Simulation summary

r2SCAN+rVV10 predicts that Rh2Si3Se3 (R-3) has a density of 5.91 g/cc, an energy relative to competing phases of 57 meV/atom and an energy of cohesion of 4.88 eV per atom.
r2SCAN+rVV10 predicts that tetragonal AlInLi2Si2 (#122) has a computed band gap Eg of 0.4 eV.
DFT-r2SCAN predicts that La2SnO5 (Pnma) has a computed band gap Eg of 3.5 eV.
DFT-PBEsol predicts that rhombohedral Nb2CaLiO6 (#146) has a density of 4.67 g/cc, an energy relative to competing phases of 60 meV/atom and a Fermi-level density of states of 0.22 per eV per atom.
DFT-r2SCAN predicts that trigonal In3AgLa6Te14 (#143) has a density of 6.31 g/cc, an energy relative to competing phases of 29 meV/atom and an energy of cohesion of 4.03 eV per atom.
r2SCAN+U predicts that K2GaVO4 (Pbca) (remark: the magnetic order is undecided) has a net spin moment of 0.2 μB per atom.
an independent-particle absorption spectrum (r2SCAN, shifted to HSE06's gap) predicts that Tl4MgNb2O8 (P-31m) has a computed offset of the absorption edge above Eg of 0.28 eV, a birefringence at a wavelength of 589 nm of 0.012 and a real part of the complex refractive index at 589 nm of 2.18.
DFT-r2SCAN gives cubic TiFeSr2O6 (#225) a net spin moment of 0.0 μB per atom.
DFT-HSE06 gives monoclinic GaN3 (#15) a net spin moment of 0.0 μB per atom.
DFT-r2SCAN gives tetragonal ZnSb3O8 (#113) a net spin moment of 0.0 μB per atom.
DFT-r2SCAN gives orthorhombic AlMg2SbN4 (#31) a G-modulus of 79 GPa and an E-modulus of 200 GPa.
DFT-r2SCAN gives cubic HgCu (#198) an E_f of 0.2 eV per atom.
G0W0@r2SCAN (with r2SCAN's spin-orbit coupling added) predicts that monoclinic strontium metaborate (#14) has a computed G0W0+SOC direct band gap of 9.50 eV and a computed minimum direct gap minus fundamental gap from G0W0 with spin-orbit coupling of 0.00 eV.
DFT-PBEsol predicts that the (0001) hexagonal Pb3Tm5Ge surface (#193) has an E_surf of 1.1 J/m^2.
DFT-r2SCAN gives the (101) surface of Cs6CdGeSb4 (P21/m) an ionization potential (IP) of 2.3 eV.
DFT-r2SCAN predicts that orthorhombic Sc3As2Se (#71) has a ρph(300 K) along the best-conducting direction (r2SCAN, SOC-corrected where applicable) of 16.39 μΩ-cm.
phonons at Γ and the response to a field (r2SCAN) predicts that cubic Ca6CBi2 (#225) (temperature: 900, bands: hse06, carriers: holes, doping: 19) has a static dielectric constant used in AMSET of 24.5 and a polar phonon effective energy ħω_eff of 21 meV.
rev-vdW-DF2 gives orthorhombic SnLi3Ge2 (#63) a density of 4.19 g/cc, an energy relative to competing phases of 59 meV/atom and a Fermi-level density of states of 0.24 per eV per atom.
Eliashberg theory (on r2SCAN's linear response, with PBEsol's spin-orbit correction) predicts that orthorhombic ordered Ta1.5Nb1.5Sn (#25) has a clean-limit coherence length (r2SCAN, with any SOC correction) of 7 nm, a λ × mean-squared phonon energy from r2SCAN (SOC correction included, if any) of 323 meV² and an Allen–Dynes logarithmic average frequency of 11.5 meV.
DFT-HSE06 predicts that triclinic Os2CoAs4P2 (#2) has a computed Eg^dir of 1.36 eV.
r2SCAN+rVV10 predicts that the (201) surface of Sn3Te2Se (Cm) has an E_surf of 0.4 J/m^2.
r2SCAN+U predicts that monoclinic trivanadium heptoxide (#15) (remark: the magnetic order is undecided) has a net spin moment of 0.1 μB per atom.
DFT-r2SCAN predicts that orthorhombic Zn2BaO3 (#71) has a bulk modulus of 128 GPa.
DFT-r2SCAN gives hexagonal Mg3B7 (#175) an E_f of -0.1 eV per atom.
r2SCAN, harmonic gives orthorhombic Sn3ZrO8 (#47) a r2SCAN wavenumber of the lowest Γ-point optical phonon (negative when imaginary) of 77 cm-1, a r2SCAN maximum zone-center phonon frequency without the nonanalytic correction of 777 cm-1, a lowest wavenumber of the cell-doubling phonons calculated with r2SCAN (negative if imaginary) of 53 cm-1, a softest unstable phonon frequency calculated with the r2SCAN functional (negative, or 0 if there is none) of 0 cm-1, an upper limit of the r2SCAN phonon spectrum of 784 cm-1 and an avg. phonon freq. (DFT, r2SCAN) of 376 cm-1.
HSE06 with spin-orbit coupling predicts that rhombohedral AgBiC2O6 (#160) has a CBM spin splitting (HSE06) of 0.000 meV, an energy gap Eg from the HSE06 hybrid functional with spin–orbit interaction of 3.22 eV, a uniaxial share of the spin texture around the valence band maximum, calculated with HSE06 of 51 %, a VBM spin splitting (HSE06) of 26 meV, a VBM k-linear spin-splitting strength (HSE06+SOC) of 0.11 eV Å and a HSE06 linear spin-splitting constant α_CBM of 0.02 eV Å.
HSE06+TS (on r2SCAN+rVV10's structures) gives trigonal hafnium molybdate (#163) (scheme: MBD-FI, parts: layers) an E_exf (HSE06+TS) of 39.6 meV/Å².
DFT-r2SCAN predicts that tetragonal Au7Ru6Ge2Si3 (#123) has an E_f of -0.2 eV per atom.
strained cells' levels (r2SCAN, without spin-orbit coupling) gives rhombohedral SnAgCu3P10 (#160) (temperature: 600, bands: hse06, carriers: electrons, doping: 19) a CBM deformation potential E_def of 2.1 eV.
DFT-r2SCAN predicts that orthorhombic MoNb4Hf (#51) has a G-modulus of 30 GPa and an E-modulus of 84 GPa.
DFT-r2SCAN gives hexagonal Zr2SiSe (#194) an E_f of -1.0 eV per atom.
r2SCAN, for the best-conducting or the mean polarisation gives Sn2Se3 (P-3m1) a lowest plasmon energy (best-conducting or mean polarization) of 1.37 eV.